Simulation summary

formula & case & theory & result \\
\hline
protonolysis reaction InCl3(g) + PH3(g) → In(PH2)Cl2(g) + HCl(g) & - & ωB97X-D3(BJ) & length of the newly formed In–P bond in the first product 2.44 Å; Mayer bond order of the first product's new indium–phosphorus bond 1.08; Hirshfeld charge q(In) in the first product 0.56 e; new H–Cl bond length in the second product 1.28 Å; Mayer bond order of the new H-Cl bond in the second product 0.99 \\
second transition state in the aqueous cleavage of the In-P bond of In(OH)2(H2O)-PH2 (a cluster model of InP) by acetic acid & 3 further explicit waters, etchant at 1 mol/L, a path on which the metal first binds the new group; at this point: In-O forms & B3LYP-D4/C-PCM & In–P(leaving group) distance 2.517 Å; magnitude of the imaginary wavenumber 59 cm⁻¹; incipient In–O bond length 2.753 Å; entering group–reaction centre–leaving group angle 162 degrees \\